Computed values

At the r2SCAN molecular dynamics level, one impact of a neutral 25 eV Ar atom on amorphous Si₃N₄ bearing fluorine and NH in a rearranged geometry (incident along the normal, aimed at a point 0.1 Å from the middle of the widest gap between the top atoms, on a line that passes 0.24 Å from H 1.7 Å below the top and 0.37 Å from N 2.5 Å below the top, slab at 0 K, depths below the host's highest atom, negative above it) (remark: the total energy wasn't well conserved; one trajectory, not a mean; a learned potential made the glass) shows an E_k(slab) after 264.9 fs of 6.88 eV. At the TASK level, V_N near the SiO₂/GaN interface on the polar faces of GaN (distance from interface 1 1.3 Å, within GaN, (0001) Ga-face in contact with SiO₂) (remark: one site in one model; one charge is only metastable; the same calculation in HSE06 missed its lab check) shows a -2/-3 trap level above the GaN valence band edge of 3.75 eV. At the PBEsol on r2SCAN+rVV10 geometries level, a freestanding ZrO₂ membrane with (011) faces and 12 cation layers, derived from the polar oIII polymorph (Pca2_1) (polarized along c, with OH⁻ and H⁺ bound to the positive and negative surfaces respectively, each at a coverage of 1 per 38 Å²) (remark: not checked against measurements; rough, as the bare film leaves this phase) shows a H₂O adsorption energy per pair of charges placed on the faces, relative to the clean slab (negative if exothermic) of -0.994 eV. At the rev-vdW-DF2//r2SCAN+rVV10 level, the reaction Hf(NMe2)4 → C8H23HfN4* + H* (by C-H scission; Hf(NMe2)4 = tetrakis(dimethylamido)hafnium) at a full inhibitor layer of methanethiol (bound by MeSH → CH3S* + ½ H2; 6.1 per nm²), less one molecule per cell, on pristine Cu(111) (supercell area of 1.48 nm²) (remark: not checked against measurements; the inhibitors move aside, over an unknown barrier) shows an apparent activation energy relative to the separated reactants of 0.28 eV and an E_TS − E_IS, with the adsorbed state as initial state (IS) of 0.61 eV.